Crystal & Space group & Theory & Remark & Result \\
\hline
Mg3TiO4 & I4/mmm & r2SCAN+U & - & maximum local moment m$_{max}$ 1.31 Bohr magnetons; saturation magnetisation μ_0M_s 0.00 T; energy change from FM to the most stable non-FM ordering -18 meV per magnetic atom \\
TaVCo2Si2 & Pmn21 & r²SCAN & the magnetic order is undecided & maximum local moment m$_{max}$ 0.41 Bohr magnetons; saturation magnetisation μ_0M_s 0.00 T; magnitude of the spin polarisation P at the Fermi energy 0.00 %; energy change from FM to the most stable non-FM ordering -1 meV per magnetic atom \\